DFT results

bare Cu(111), ordered monolayer of the carboxylic acid C5H10O2 (R-COOH → RCOO* + ½ H2, R = butyl), 4.55 molecules per nm², 1 per cell
functional: r²SCAN+rVV10 on rev-vdW-DF2 geometries
remark: not checked against measurements
energy change per molecule on reaction of the gas with the uncoated surface (negative if energy is released): -1.10 eV
work function of the bare surface: 4.94 eV

bare α-Al2O3(0001), ordered monolayer of the amine C8H19N (R-NH2 → RNH2*, R = octyl), 2.56 molecules per nm², 1 per cell
functional: rev-vdW-DF2
remark: not checked against measurements
energy change per molecule on reaction of the gas with the uncoated surface (negative if energy is released): -2.40 eV
area-normalized reaction energy with respect to the uncoated substrate and the vapor (negative values favorable): -6.1 eV/nm²